Our DFT code (PBE) gives the cation-first AlP/SiGe₃ heterojunction with As–Zn pairs at −1.2% substrate strain (remark: positive if it keeps its carrier in the second material) a valence band offset of 0.932 eV and a conduction band offset of 0.331 eV.
Our DFT code (r²SCAN) predicts that the cation-first GaInPSb/InAs heterojunction with P–Ga pairs at −1% substrate strain (remark: positive if it keeps its carrier in the second material) has a valence band offset of -0.313 eV and a conduction band offset of 0.295 eV.
Our DFT code (LDA) predicts that the AlIn₃As₄/AlGa₃As₂Sb₂ heterostructure with a cation-first interface and +0.25% strain in AlGa₃As₂Sb₂ (remark: positive if it keeps its carrier in the second material) has a valence band offset of 0.388 eV and a conduction band offset of -0.240 eV.
VASP (PBE) predicts that the Ga₂AsSb/InAs heterostructure with a cation-first interface and +0.6% strain in InAs (remark: positive if it keeps its carrier in the second material) has a valence band offset of -0.392 eV and a conduction band offset of 0.168 eV.